Calculated properties

Compound	Space group	Theory	Volume [Å³/atom]
Co5In3	Im-3m	DFT-PBEsol	14